When orthorhombic InSr (Fdd2, no. 43) (after r2SCAN structural relaxation, unit cell with c < a < b) is calculated with LAK (remark: its Fermi surface is small, so slight doping could change this greatly), the areal ballistic conductance for transport normal to the (001) plane is 0.0356 ×10¹⁵ S/m², the areal ballistic conductance for transport normal to the (100) plane is 0.0598 ×10¹⁵ S/m², the areal ballistic conductance for transport normal to the (010) plane is 0.0435 ×10¹⁵ S/m², the areal ballistic conductance for transport normal to the (110) plane is 0.0582 ×10¹⁵ S/m², the areal ballistic conductance for transport normal to the (101) plane is 0.0487 ×10¹⁵ S/m² and the areal ballistic conductance for transport normal to the (011) plane is 0.0369 ×10¹⁵ S/m².
When a nickel substitutional on silicon ($\mathrm{Ni_{Si}}$) in hexagonal Si$_{2}$Ta (P6$_{2}$22, no. 180) (rich conditions defined by equilibrium with the elemental solids or by vacancy formation energies falling to zero, other intermetallic or compound phases disregarded) is calculated with optB86b-vdW on r²SCAN geometries (remark: not checked against measurements), the dissolution energy of Ni from bulk Ni (Ta-rich) is -0.31 eV and the dissolution energy of Ni from bulk Ni (Si-rich) is 0.37 eV.
When the reaction Al(iPr-amd)I2* → Al(iPr-amd)I* + I* on Al/Co-terminated CoAl(110) (iPr-amd: N,N'-diisopropylacetamidinate) is calculated with harmonic transition-state theory on rev-vdW-DF2 (remark: this method missed its lab check on barriers; the program warned about an electronic state), the log10 of the reactive sticking coefficient at 300 °C is 0.0.
We ran HSE06 ΔSCF on r²SCAN+rVV10 geometries on the (0001) surface of GaN with three fluorine atoms for every four outermost gallium atoms (remark: its lab check passed, but had no case like this; the slab has an unscreened polarization field) and found that its vacuum-referenced N 1s XPS binding energy of the interior component at a depth of roughly 6 Å (calibrated to a single measured peak) is 404.29 eV.
When an O atom (bonded to 4 Al at 1.82 to 2.12 Å; 3.9 Å into the amorphous Al2O3 from the interface) in a stack of a-ZrO$_{2}$ on a-Al$_{2}$O$_{3}$ is calculated with r²SCAN ΔSCF on HSE06 geometries (remark: atoms' shifts narrowly missed their lab check; one small model of the interface; includes this model's interface dipole), the ΔE$_{B}$(O 1s) referenced to the average line position inside the a-ZrO$_{2}$ layer is 1.51 eV.
We ran r²SCAN+rVV10 on polar orthorhombic (Pca21) Hf$_{0.5}$Zr$_{0.5}$O$_{2}$ with Yb on 12.5% of the cation sites and compensating vacancies on 3.12% of the O sites (zero stress, single Hf$_{14}$Zr$_{14}$Yb$_{4}$O$_{62}$ SQS, single domain, axis 1 ∥ long axis, axis 3 ∥ P (fluorite reference)) (remark: not checked against measurements; functionals disagree widely) and found that its d33 piezoelectric coefficient is -1.2 pm/V and its d$_{33}$,f of a substrate-clamped film along the c axis is -1.57 pm/V.
When a full inhibitor layer of (dimethylamino)trimethylsilane (bound by SiMe3(NMe2) + H* → SiC3H9* + C2H7N) on amorphous Al$_{2}$O$_{3}$ surface bearing 7.2 OH groups per nm² (in-plane cell area 1.11 nm², areal density of 2.7 molecules/nm²) is calculated with optB88-vdW//r²SCAN+rVV10 (remark: r2SCAN+rVV10 missed its lab check on layers' densities and losses; one patch of a glass that a learned potential made; the slab has a lower form), the mean ΔE$_{rxn}$ per molecule is -1.12 eV and the reaction energy for refilling the vacancy left by the most weakly bound molecule is -1.18 eV.
When the gas-phase reaction NbF → Nb + F is calculated with PBE0-D3(BJ) (remark: not checked against measurements; spin-orbit coupling is treated only roughly), the bond dissociation enthalpy (BDE) at 298 K is 547.7 kJ mol⁻¹ and the ΔS of reaction at T = 298 K and p = 1 bar is 97 J/(mol K).
We ran DD-PBE0 on HSE06 geometries on an aluminum–fluorine defect pair ($\mathrm{Al_{Ga}}$–$\mathrm{F_{i}}$) in monoclinic GaInO$_{4}$Zn (P2/m, no. 10) (Ga and Zn ordered in rows, charge 0, spin 1/2, about C1 symmetry, nucleus: Ga with 4 O at 1.83 to 1.87 Å, 1.83 Å from the atom with the most spin) (remark: the isotropic part lacks core polarization) and found that its ⁶⁹Ga isotropic hyperfine coupling is -85.9 MHz and its b(⁶⁹Ga) (axial hf term, A∥ = a + 2b) is -1.20 MHz.
We ran BEEF-vdW on rescaled rev-vdW-DF2 geometries on C in place of one Si atom 3.0 Å below the Si-terminated NiSi2(111) surface (C relaxes off the site) (remark: the same calculation in rev-vdW-DF2 missed its lab check on pure metals; a whole plane shifted sideways, so it may depend on the slab's size) and found that its reaction energy for C substitution on the Si site, consuming CH$_{4}$(g) and producing 2 H$_{2}$(g) and Si(s) is 4.76 eV.
We ran optB88-vdW//rev-vdW-DF2 on *MoOBr$_{3}$ → *MoOBr$_{2}$ + *Br on Mo(110) predosed with carbon to 8.9 atoms nm⁻² (supercell area of 1.12 nm²) (remark: the same calculation in rev-vdW-DF2 missed its lab check on clean surfaces' barriers; the surface itself rearranges; the layer rearranges into a higher form than its reference, and a lower one may exist; an adsorbed state may be short-lived; the layer rearranges into a lower form than its reference; the layer has a lower arrangement that the search missed; may include a further rebuilding of the surface) and found that its activation energy of the reverse reaction from the separately adsorbed products is 1.24 eV.
When an oxygen substitutional on phosphorus ($\mathrm{O_{P}}$) in cubic AlP (defect charge -1, O in a relaxed off-site position, scattering by free carriers excluded, 1e20 defects per cm³) is calculated with r²SCAN + T-matrix and Boltzmann transport (remark: this method missed its lab check on dopants that give free carriers; the defect's scattering is probably a little low), the κ$_{lat}$ at 300 K with boundary scattering (L = 20 nm) is 9.99 W/mK, the κ$_{lat}$ at 300 K with boundary scattering (L = 100 nm) is 19.0 W/mK and the κ$_{lat}$ at 300 K with boundary scattering (L = 1000 nm) is 32.6 W/mK.
We ran LAK ΔSCF on r²SCAN geometries on a C atom (bonded to 6 Ti at 2.02 to 2.21 Å; 3.0 Å from the defect's centre; 1.9 Å into the electrode from the electrode's outer plane) at interstitial O (4.1 Å into the electrode from the electrode's outer plane) in a stack of Ti$_{3}$AlC(001)/monoclinic HfO$_{2}$(001)/Ti$_{3}$AlC(001) (remark: atoms' shifts narrowly missed their lab check; one small model of the interface; the stack's own moments are left out) and found that its C 1s binding energy relative to the Fermi level, calibrated to one measured line is 282.11 eV and its E$_{B}$(C 1s) − mean E$_{B}$(C 1s, defect-free electrode interior) is 0.11 eV.
We ran r2SCAN on an In atom (neighbours O at 2.05, 2.07, 2.09 and 2.11 Å; H at 1.93 Å; nearest metal Zn at 3.11 Å; 1.93 Å from the defect) at interstitial H (charge -1; as H on metal; nearest metals In at 1.9 Å, In at 2.3 Å, Zn at 2.6 Å, Zn at 2.9 Å and In at 3.2 Å) in amorphous ternary oxide containing indium and zinc in a mole ratio of 5 to 1 (remark: such values missed their lab check, which had only other elements; a learned potential made the glass; usually not the lowest form at this charge) and found that its ¹¹⁵In NMR quadrupolar coupling parameter C_Q is 214 MHz and its electric-field-gradient (EFG) asymmetry η is 0.36.
We ran rev-vdW-DF2//r²SCAN+rVV10 on the reaction AlMe2(OiPr) → AlMe(OiPr)* + Me* (dissociative adsorption) on bare Ir(111) (1.02 nm² cell) (remark: r2SCAN+rVV10 missed its lab check on barriers) and found that its activation barrier from the adsorbed state is 0.05 eV, its relative energy of the transition state (zero = separated reactants) is -2.33 eV and its E$_{a}$,rev is -0.01 eV.
We ran optB88-vdW//r²SCAN+rVV10 on the reaction [C5H4N]* + Mo(PhEt)2 → [C5H4N]Mo(PhEt)* + PhEt (Mo(PhEt)2 = bis(ethylbenzene)molybdenum) at a full inhibitor layer of pyridine (bound by pyridine → C5H4N* + ½ H2; 4.7 per nm²), less one molecule per cell, on clean W(110) surface (surface cell area 1.48 nm²) (remark: not checked against measurements; a spectator ligand has slipped on or left its metal; a structure isn't fully relaxed) and found that its reaction energy before product desorption, relative to the separated reactants is -1.94 eV and its reaction energy between isolated reactants and isolated products is -1.16 eV.
We ran r2SCAN on Sc-substituted InAs (F-43m, In-site dopant fraction 6.25%, dopant concentration 1.1×10²¹ cm⁻³) (ordered neutral dopants, r2SCAN+rVV10 lattice parameters of the pristine host, spin-orbit coupling neglected) (remark: not checked against measurements) and found that its relative conduction band velocity at E$_{F}$ assuming one electron per dopant (doped over undoped, with the dopant-array band-folding correction) is 0.90, its conduction-band spectral weight after unfolding, at the energy one electron per impurity atom would reach is 66 %, its Sc character of the conduction band at the Fermi level corresponding to one electron per dopant is 15 % and its projected weight of the undoped conduction band on the atom to be replaced, at the level one electron per dopant would reach is 3.4 %.
When a vacancy–hydrogen defect pair ($\mathrm{v_{Si}}$–$\mathrm{H_{i}}$) in zinc-blende GeSi (an ordered alloy, charge +1, C3v symmetry, local vibrational mode: the highest of 2, mainly a stretch of Ge-H) is calculated with r2SCAN (remark: the cell may be too small), the fraction of the mode's kinetic energy localized on the defect's H atom is 0.99 and the angle between ⟨111⟩ and the displacement of the defect H atom is 0 deg.
When gaseous HfCl3(OCH2CF3)⁻ (doublet, anion of: trichloro(2,2,2-trifluoroethoxo)hafnium) is calculated with ωB97X-D3(BJ), the energy of zero-point vibrations is 1.363 eV.
When the reaction Ru(Me-amd)2(CO)2(g) → Ru(s) + 2 C2H4(g) + 4 HCN(g) + 2 CO(g) + 3 H2(g) (Me-amd: N,N'-dimethylacetamidinate) is calculated with r²SCAN+rVV10//rev-vdW-DF2 (remark: this method missed its lab check, putting depositions too far uphill), the reaction energy from total electronic energies is 10.79 eV, the Gibbs free energy change at 200 °C for gaseous reactants and products each at 1 bar is 2.69 eV, the Gibbs free energy change at 300 °C for gaseous reactants and products each at 1 bar is 1.27 eV and the Gibbs free energy change at 400 °C for gaseous reactants and products each at 1 bar is -0.16 eV.
When the vacancy-mediated jump of one Ge solute atom into an adjacent vacant Rh site in cubic Rh (Fm$\bar{3}$m, no. 225) (d = 2.69 Å, Δ(x, y, z) = (0, 0.5, 0.5) in fractional coordinates) is calculated with r²SCAN + a wind-force scattering model (remark: this method missed its lab check; its sign is often wrong in transition metals), the electromigration wind-force coefficient K, Z*$_{wind}$ × ρ, with j parallel to the jump vector (negative = force in the direction of electron flow) is 59 μΩ-cm.
When the reaction [C5H13O2Si]* + Ru(tmm)(CO)3 → [C5H13O2Si]Ru(tmm)(CO)2* + CO (Ru(tmm)(CO)3 = tricarbonyl(trimethylenemethane)ruthenium) at a full inhibitor layer of trimethoxy(propyl)silane (bound by Si(nPr)(OMe)3 + H* → SiC5H13O2* + CH4O; 2.3 per nm²), less one molecule per cell, on hydroxylated monoclinic ZrO$_{2}$($\bar{1}$11) facet bearing 4.5 bridging OH groups per square nanometer (supercell area 1.33 nm², p$_{gas}$ = 10 Pa) is calculated with transition-state theory on rev-vdW-DF2//r²SCAN+rVV10 (remark: not checked against measurements; from a constrained structure, not a true saddle; with estimated vibrations), the log10(k/s⁻¹) from the adsorbed state at 250 °C is -22.5.
When Ta(NMe2)5 adsorbed on Ge(100)-(2×1), with one Cl on each dimer atom (molecularly adsorbed at 0.78 per nm²) is calculated with r²SCAN+rVV10 (remark: the gap nearly closes, so it's sensitive to the cell and method), the surface deformation energy is 0.01 eV, the adsorbate strain energy (distortion/interaction analysis) is 0.02 eV, the interaction energy of the strained adsorbate and surface in the distortion/interaction analysis is -0.75 eV and the nonlocal dispersion component of E$_{ads}$ is -0.56 eV.
When Rh (single atom) / free-standing 1L h-BN with one V_N is calculated with r²SCAN+rVV10 (remark: this method missed its lab check), the E$_{b}$ at the lowest-energy site, relative to the free atom (positive = bound) is 7.37 eV, the ΔE$_{TS}$ for atom permeation, referenced to the gas-phase atom is -3.24 eV, the ΔE at the most stable site vs. bulk Rh is -1.59 eV, the transition-state energy for passing through the sheet, relative to bulk Rh is 2.55 eV, the energy of the lowest-energy site referenced to the adatom on the pristine sheet is -6.37 eV and the ΔE$_{TS}$ for passing through the sheet (ref. adatom on pristine sheet) is -2.24 eV.
When CH$_{3}$CH$_{2}$CH$_{2}$CH$_{3}$ on Al-terminated Al$_{3}$Ti(110) is calculated with rev-vdW-DF2 (remark: this method missed its lab check), the adsorption energy, with more negative values meaning stronger binding is -0.35 eV and the formation energy with CH$_{4}$(g) and H$_{2}$(g) as reference states is 1.60 eV.
When an N atom (in C6H19GaN3; bonded to 2 C and Ga) of reacted Ga(NMe2)3 (turned into C6H19GaN3 (with H from the slab, on O)) on α-cristobalite SiO2(101) with 4.9 single silanols per nm² (coverage 0.61 per nm²) is calculated with HSE06 ΔSCF on r²SCAN+rVV10 geometries (remark: not checked against measurements; other products may be lower), the core-level N 1s binding-energy shift (relative to N bonded to 2 C and Ga in gaseous Ga(NMe2)3) is -0.01 eV.
When a Si atom (bonded to 3 O at 1.62 to 1.65 Å; 1.4 Å from the defect's centre; 4.0 Å into the amorphous SiO2 from the interface at the Ga face (0001) of GaN) at an O vacancy (charge 0; 3.6 Å into the amorphous SiO2 from the interface at the Ga face (0001) of GaN) in a stack of SiO$_{2}$ on polar-face GaN is calculated with PBEsol ΔSCF on HSE06 geometries (remark: atoms' shifts narrowly missed their lab check; one small model of the interface; the frozen core made Si's shifts 12% too large in test molecules), the Si 2p BE shift (reference: mean peak position inside the amorphous SiO$_{2}$, defect absent) is -0.89 eV, the initial-state component of the Si 2p binding-energy shift, referenced to the average peak position inside the pristine a-SiO$_{2}$ is -0.10 eV and the final-state term in ΔE$_{B}$(Si 2p), taking the interior mean of the defect-free amorphous SiO$_{2}$ as zero is -0.79 eV.
We ran rev-vdW-DF2 on methanol adsorbed on clean Pt(111) (molecularly adsorbed at 0.94 per nm²) (remark: the same calculation in r2SCAN+rVV10 missed its lab check) and found that its E$_{ad}$ (negative values indicate attraction to the surface) is -0.56 eV.
We ran PBE0-D3(BJ) on the gas-phase reaction [Sr(OMe)2]2 → 2 Sr(OMe)2 (remark: not checked against measurements) and found that its dissociation enthalpy at 298 K is 223.8 kJ mol⁻¹ and its ΔS of reaction at T = 298 K and p = 1 bar is 182 J/(mol K).
We ran ωB97M-V//ωB97X-D3(BJ) on the gas-phase ligand-exchange reaction ZrCl$_{4}$ + Si$_{2}$H$_{6}$ → ZrHCl$_{3}$ + SiH$_{3}$SiH$_{2}$Cl (remark: not checked against measurements) and found that its enthalpy change of the reaction at 298 K is 108.9 kJ mol⁻¹, its reaction Gibbs energy Δ$_{r}$G at 100 °C and 1 bar is 97.9 kJ mol⁻¹, its reaction Gibbs energy Δ$_{r}$G at 200 °C and 1 bar is 94.8 kJ mol⁻¹, its reaction Gibbs energy Δ$_{r}$G at 300 °C and 1 bar is 91.8 kJ mol⁻¹ and its reaction Gibbs energy Δ$_{r}$G at 400 °C and 1 bar is 88.6 kJ mol⁻¹.
When Rh on Pt's site in free-standing monolayer 1T-PtSe2 is calculated with rev-vdW-DF2 (remark: a lower bound, as the guest's own compounds aren't counted; not checked against measurements), the formation energy of the neutral defect, Pt-rich, relative to face-centred cubic Rh is 0.60 eV and the formation energy of the neutral defect, Se-rich, relative to face-centred cubic Rh is -0.28 eV.
When a Si atom (bonded to 1 O at 1.66 Å and 3 C at 1.78 to 1.94 Å; 1.8 Å from the defect's centre; 0.1 Å into the 4H-SiC from the interface) at a C dangling bond (backed by three Si) (charge -1; 0.2 Å into the 4H-SiC from the interface) in a stack of SiO$_{2}$/4H-SiC(1$\bar{1}$00) is calculated with PBEsol ΔSCF on HSE06 geometries (remark: atoms' shifts narrowly missed their lab check; one small model of the interface; the frozen core made Si's shifts 12% too large in test molecules), the Si 2p XPS chemical shift from the mean binding energy in the defect-free 4H-SiC interior is -0.35 eV, the initial-state (IS) core-level shift ΔE$_{IS}$ of Si 2p, with the mean binding energy inside defect-free 4H-SiC taken as zero is -0.66 eV and the final-state (FS) part of the silicon 2p photoemission line shift from the interior average of the 4H-SiC in the absence of the defect is 0.31 eV.